Calculated properties

When Pt3NiGeSi3 (Pm) is calculated with revTPSS, the calculated bandgap is 0.00 eV.
In the lab, Si0.5Ge0.5 (alloy, amorphous) shows an optical gap of 1.43 eV (film, hydrogenated a-Si,Ge:H, about 50 at.% Ge, magnetron sputtered, Tauc plot). We ran PBE0@PBE on ordered Si0.5Ge0.5 (P63mc, #186) and found that its calculated bandgap is 1.45 eV.